Formula, Space group, System, Theory, Remark, Result
wurtzite AlN with 33.3% Y on the cation sublattice, -, "(0001) film at +3% biaxial strain, one quasi-random Al32Y16N48 cell, uniform polarization reversal through the layered hexagonal structure", LDA, not checked against measurements, "switching barrier 158.0 meV per formula unit; energy of the reversed state relative to the start, with the dopants left in place 0.9 meV per formula unit"
"freestanding (110)-oriented HfO2 thin film 8 cation layers thick, cut from the ferroelectric orthorhombic Pca2_1 phase", -, "polar axis c, with 1 × (O added as a peroxide) on each face per 36 Å² cell", r²SCAN on r²SCAN+rVV10 geometries, not checked against measurements, magnitude of the difference between its faces' vacuum levels 0.01 eV
N vacancy near the interface of SiO2 on Si3N4 (model 2), -, 0.0 Å into the amorphous Si3N4 from interface 1, HSE06, one site in one model; a metastable level; the glass itself may hold the carrier; the defect moves or rebonds away from this site; its rebonding leaves an atom further out short of a bond; this method missed its lab check, transition level above valence band of amorphous Si3N4 (+2/+1) 0.24 eV
Ho-doped polar orthorhombic ZrO2 (Pca2₁) with Ho on 18.8% of cation sites and charge-compensating vacancies on 4.69% of O sites, -, "stress-free, one quasi-random Zr26Ho6O61 cell", PBEsol, not checked against measurements; the polar phase is strongly distorted; a more distorted form of the stress-free polar phase is lower, mean optical permittivity 5.24
cuprite Cu2O, -, "nitrogen substituting for oxygen, net spin 1 μB at charge 0 and 0 μB at charge -1", r²SCAN + one-dimensional multiphonon theory with HSE06 coupling, "other routes probably dominate; such values missed their lab check badly, and real capture can be far faster", direct multiphonon capture cross-section at 300 K (electron capture at charge 0) 1.1e-22 cm²
GaP, -, "nitrogen substituting for phosphorus neighboring a phosphorus-site vacancy, charge -1, C1 symmetry, local vibrational mode: the highest of 3", HSE06 at r²SCAN's lattice, -, "harmonic wavenumber (64-site cell, one k-point) 517 cm-1"
"aluminum-doped Hf0.75Zr0.25O2, antipolar orthorhombic phase (Pbca), 6.25% of cation sites doped, 1.56% of oxygen sites vacant as compensation", -, "stress-free, one quasi-random Hf23Zr7Al2O63 cell", PBEsol, not checked against measurements, shortest edge of the pseudocubic cell 4.984 Å; middle edge of the pseudocubic cell 5.044 Å; longest edge of the pseudocubic cell 5.198 Å
hydroxylated (101) face of α-cristobalite SiO2 with 4.9 OH nm⁻² present as single silanols, -, "band of the antisymmetric Si-O stretch of O bonded to two Si (one mode per cell) at the reacting site before the step O-SiMe3* + AlMe3 → O-AlMe2* + SiMe4 (earlier: SiMe3(NMe2) binds at O-H and loses NMe2 as HNMe2), 1.6 nm² cell", PBEsol, not checked against measurements, "infrared intensity (per cell, field normal to the surface) 350 km/mol"
bare silicon (111) in the adatom and rest-atom (2×2) reconstruction, -, "C atom (bonded to 3 H and Si; C-Si 1.87 Å) of intact adsorbed SiMe3(NMe2), coverage 0.65 per nm²", r²SCAN on r²SCAN+rVV10 geometries, the real surface's full reconstruction is left out, "Bader charge of C (ground state) -0.73 e; Bader charge of C (with the core hole, counting its charge) -1.40 e; adsorbate's gain of Bader electrons with the core hole (which overstates the charge transfer) 0.14"
amorphous oxide of Ga and Zn in the atomic ratio 1:1, -, O atom (of those within 4 Å) whose 1s level changes most at an O vacancy (charge +2), r²SCAN with half a core hole, such values missed their lab check; a learned potential made the glass; most sites include a lasting rearrangement of the glass, "onset of the O K-edge absorption (where the cross-section reaches 0.25 Mb, with 1 eV broadening, calibrated to ZnO's measured peak, mean over 36 sites) 532.46 eV; onset of the O K-edge absorption (where the cross-section reaches 0.25 Mb, with 1 eV broadening, calibrated to ZnO's measured peak, lowest of 36 sites) 531.59 eV; onset of the O K-edge absorption (where the cross-section reaches 0.25 Mb, with 1 eV broadening, calibrated to ZnO's measured peak, highest of 36 sites) 533.30 eV; scatter (1σ) of the onset of the O K-edge absorption (over 36 sites) 0.47 eV; onset of the O K-edge absorption (where the cross-section reaches 0.25 Mb, with 1 eV broadening, calibrated to ZnO's measured peak, mean over the 12 sites where it's bonded to 2 Ga and 1 Zn) 532.42 eV; onset of the O K-edge absorption (where the cross-section reaches 0.25 Mb, with 1 eV broadening, calibrated to ZnO's measured peak, mean over the 3 sites where it's bonded to 2 Ga and 2 Zn) 532.60 eV"
single W adatom on Cu(100) with Pd in a quarter of its top layer, -, -, transition-state theory on PBEsol with r²SCAN+rVV10's prefactor, not checked against measurements; functionals disagree on its spin; the added element's arrangement is assumed, rate per path of hopping in the easiest direction (25 °C) 0.00011 s⁻¹; rate per path of hopping in the easiest direction (100 °C) 0.22 s⁻¹; rate per path of hopping in the easiest direction (250 °C) 1300 s⁻¹; rate per path of hopping in the easiest direction (400 °C) 160000 s⁻¹
orthorhombic Ni2Si, Pnma, "iron substituting for nickel, the lowest of the inequivalent sites, rich limits set by the pure elements or spontaneous vacancies, ignoring other compounds", r2SCAN, not checked against measurements, "solution energy (Ni-rich, Fe from bulk Fe) 0.64 eV; solution energy (Si-rich, Fe from bulk Fe) -0.15 eV"
interstitial H atom near the interface of a HfO2 layer on Ge(001), -, "7.0 Å into the Ge from interface 1, the upper (001) face of Ge against HfO2, bonded to 2 Ge at charge +1, bonded to 1 Ge at charge -1", HISS, one site in one model; the same calculation in HSE06 missed its lab check, effective correlation energy U (charge 0) -0.26 eV
amorphous In-Ga-Zn oxide (In:Ga:Zn = 1:1:2), -, "O atom (bonded to 2 Ga and 1 Zn; 3.43 Å from the defect) at an O vacancy (charge +2; the missing O was bonded to 2 Ga and 1 Zn; nearest metals Zn at 2.6 Å, Ga at 2.9 Å, Ga at 3.0 Å, Zn at 3.1 Å and Zn at 3.2 Å)", r2SCAN, "not checked against measurements; a learned potential made the glass; includes a lasting rearrangement of the glass; without the cell's charged background, about 0.2 eV higher per unit of positive charge; with the core hole its sign may differ", initial-state O 1s binding-energy shift (relative to its element's mean in the defect-free film) 0.67 eV; initial-state O 1s binding-energy shift (relative to the same atom without the defect) 0.11 eV
hexagonal Al3Ir, P63/mmc, "free-standing 3.1 nm thick (0001) film, 24 atomic layers, both faces Al-terminated and cut 1.32 Å above the next Al/Ir layer, 300 K, current along [11-20]", RPBE on rescaled r²SCAN geometries, not checked against measurements, ballistic conductance per width (Fermi level shifted by -0.2 eV) 12.3 G₀/nm; ballistic conductance per width (Fermi level shifted by -0.1 eV) 12.3 G₀/nm; ballistic conductance per width (Fermi level shifted by +0.1 eV) 12.1 G₀/nm; ballistic conductance per width (Fermi level shifted by +0.2 eV) 11.7 G₀/nm
"hydroxylated hexagonal La2O3(0001), with 10.0 OH per nm²", -, "Al atom (in C4H10Al; bonded to 2 C, and to 2 O of the surface) of the adsorbed product of the step O-H* + AlEt3 → O-AlEt2* + C2H6, coverage 0.83 per nm²", r²SCAN ΔSCF on r²SCAN+rVV10 geometries, "not checked against measurements; one of several forms of this termination; the surface is metastable, as it has a lower form; the product may have lower forms", initial-state part of the Al 2p3/2 shift (relative to Al bonded to 3 C in gaseous AlEt3) -1.50 eV